* In3Al3NP5 (space group P3m1), at a pressure of 4.5 GPa: HISS calculated min. direct gap 0.716 eV